DFT results

TiTaNbC3 (I4mm), +1.6% biaxial strain in the (001) plane, other dimensions held by DFT (LDA) → D(E) averaged from about 0.2 eV below to about 0.2 eV above EF 0.332 states/eV per atom, strain energy Es 13.15 meV atom⁻¹, mean in-plane stress σ∥ (positive = tensile) 12.22 GPa
Ru-Ni compound Ru2Ni (No. 164) by LAK → D(E) averaged from about 0.2 eV below to about 0.2 eV above EF 1.366 states/eV per atom, average vF 3.741 10⁵ m/s
Cr3Si-type Mo3Pt by DFT-PBE → D(E) averaged from about 0.2 eV below to about 0.2 eV above EF 0.948 states/eV per atom
CrMoN2 (P-3m1), at 2 GPa by DFT-PBE (remark: doubtful) → D(E) averaged from about 0.2 eV below to about 0.2 eV above EF 0.675 states/eV per atom, average vF 4.401 10⁵ m/s
Sr2TiRuO6 (strontium titanium ruthenium oxide) (No. 123) by TPSS → D(E) averaged from about 0.2 eV below to about 0.2 eV above EF 0.311 states/eV per atom, spin polarization near the Fermi level 21.21 %, maximum atom-resolved spin moment 0.796 Bohr magnetons
TiGeS2Se2, nanosheet, in the SnGeS2Se2 lattice by MS2 (remark: doubtful) → D(E) averaged from about 0.2 eV below to about 0.2 eV above EF 0.231 states/eV per atom
Pt2Ni2SiGe3 (No. 6), (001)-plane biaxial strain: +1.5% by DFT-PBEsol → D(E) averaged from about 0.2 eV below to about 0.2 eV above EF 0.320 states/eV per atom, strain energy Es 4.352 meV atom⁻¹, mean in-plane stress σ∥ (positive = tensile) 3.325 GPa
YbSnWO6 (P4mm) by DFT-PBEsol (remark: 4f levels left out) → D(E) averaged from about 0.2 eV below to about 0.2 eV above EF 0.701 states/eV per atom
RuCoNiSi6 (ruthenium cobalt nickel silicide) (No. 107) by PW91 → D(E) averaged from about 0.2 eV below to about 0.2 eV above EF 0.349 states/eV per atom
TiTaC2 (titanium tantalum carbide) (No. 166), (0001)-plane biaxial strain: -0.5% by DFT-PBEsol → D(E) averaged from about 0.2 eV below to about 0.2 eV above EF 0.294 states/eV per atom, average vF 6.859 10⁵ m/s, strain energy Es 1.024 meV atom⁻¹, mean in-plane stress σ∥ (positive = tensile) -3.147 GPa
Hg2AsI (R-3m) by DFT-PBEsol → D(E) averaged from about 0.2 eV below to about 0.2 eV above EF 0.456 states/eV per atom, average vF 5.928 10⁵ m/s
IrSi2 (Fm-3m), +2.4% uniaxial strain along [001] by AM05 → D(E) averaged from about 0.2 eV below to about 0.2 eV above EF 0.339 states/eV per atom, average vF 8.066 10⁵ m/s
Co-Ru compound CoRu (No. 65), at a pressure of 6 GPa by DFT-PBEsol → D(E) averaged from about 0.2 eV below to about 0.2 eV above EF 1.575 states/eV per atom, average vF 3.340 10⁵ m/s, spin polarization near the Fermi level -18.96 %, maximum atom-resolved spin moment 1.555 Bohr magnetons
LuLaTe6 (lutetium lanthanum telluride), nanosheet, +0.75% in-plane biaxial strain by vdW-DF-C09 (remark: doubtful) → D(E) averaged from about 0.2 eV below to about 0.2 eV above EF 0.291 states/eV per atom
NiCoSi4 (nickel cobalt silicide) (No. 166), at a pressure of 1.5 GPa by SCAN → D(E) averaged from about 0.2 eV below to about 0.2 eV above EF 0.166 states/eV per atom
Sn2CGe (R3m) by DFT-PBE → D(E) averaged from about 0.2 eV below to about 0.2 eV above EF 0.191 states/eV per atom
Rh2ZnGe3 (rhodium zinc germanide) (No. 42), in the Rh2CdGe3 lattice by DFT-PBE → D(E) averaged from about 0.2 eV below to about 0.2 eV above EF 0.476 states/eV per atom
B3AlP2Sb2 (No. 38) by DFT-PBE → D(E) averaged from about 0.2 eV below to about 0.2 eV above EF 0.158 states/eV per atom
Hf-Ni-Sn compound Hf2Ni2Sn (No. 127), +1% [001] uniaxial strain by DFT-PBE → D(E) averaged from about 0.2 eV below to about 0.2 eV above EF 0.435 states/eV per atom, strain energy Es 0.621 meV atom⁻¹, applied uniaxial stress (σ > 0 for tension) 1.149 GPa
Ag-In-Cu-Sn compound AgInCuSn (No. 6), (001)-plane biaxial strain: +2.4%, cell clamped out of plane by DFT (LDA) (remark: doubtful: this method may have relaxed the cell to another structure than the given one) → D(E) averaged from about 0.2 eV below to about 0.2 eV above EF 0.318 states/eV per atom, strain energy Es 8.099 meV atom⁻¹, mean in-plane stress σ∥ (positive = tensile) 3.164 GPa
ordered TiSe0.5S0.5 (No. 187) by DFT-PBE → D(E) averaged from about 0.2 eV below to about 0.2 eV above EF 0.595 states/eV per atom, average vF 2.364 10⁵ m/s
Cs-Bi-Pb compound Cs2BiPb3 (No. 166) by DFT-PBEsol (remark: doubtful) → D(E) averaged from about 0.2 eV below to about 0.2 eV above EF 0.528 states/eV per atom
bcc indium metal by DFT-r2SCAN → D(E) averaged from about 0.2 eV below to about 0.2 eV above EF 0.441 states/eV per atom, average vF 15.83 10⁵ m/s, single-crystal elastic constant C11 37.35 GPa, single-crystal elastic constant C12 42.26 GPa, single-crystal elastic constant C44 6.53 GPa
TiVHfS6 (titanium vanadium hafnium sulfide), nanosheet by DFT-PBEsol → D(E) averaged from about 0.2 eV below to about 0.2 eV above EF 0.477 states/eV per atom, spin polarization near the Fermi level 52.54 %, maximum atom-resolved spin moment 0.642 Bohr magnetons
CuZr (Cmcm) by DFT-PBEsol → D(E) averaged from about 0.2 eV below to about 0.2 eV above EF 0.951 states/eV per atom, average vF 2.361 10⁵ m/s, total energy with respect to the Cm structure 5.81 meV atom⁻¹
TiPtS4 (titanium platinum sulfide) (No. 10), in the CrPtS4 lattice by LDA (VWN) (remark: doubtful) → D(E) averaged from about 0.2 eV below to about 0.2 eV above EF 0.241 states/eV per atom
ordered PtGe0.5Si0.5 (No. 26), (001)-plane biaxial strain: -2% by DFT-PBE (remark: doubtful: the k-mesh, or the interpolation on it, may be too coarse) → D(E) averaged from about 0.2 eV below to about 0.2 eV above EF 0.247 states/eV per atom
ordered NiSe0.5S0.5 (No. 187) by DFT-PBE → D(E) averaged from about 0.2 eV below to about 0.2 eV above EF 0.666 states/eV per atom, average vF 3.589 10⁵ m/s
GeSn2C2 (No. 44), at a pressure of 0.5 GPa by r²SCAN+rVV10 (remark: doubtful: the average over energy may be far from the value at the Fermi level itself, and can even change the other way) → D(E) averaged from about 0.2 eV below to about 0.2 eV above EF 0.288 states/eV per atom
ordered Zr0.5Ti0.5Si2 (No. 38) by DFT (LDA) → D(E) averaged from about 0.2 eV below to about 0.2 eV above EF 0.233 states/eV per atom
Zr2CrB2 (zirconium chromium boride) (No. 127), (001)-plane biaxial strain: +3% by PW91 (remark: not the ground state) → D(E) averaged from about 0.2 eV below to about 0.2 eV above EF 0.668 states/eV per atom, spin polarization near the Fermi level -45.86 %, maximum atom-resolved spin moment 1.639 Bohr magnetons
Al-Cu compound AlCu (No. 187) by DFT-r2SCAN → D(E) averaged from about 0.2 eV below to about 0.2 eV above EF 0.221 states/eV per atom, average vF 8.548 10⁵ m/s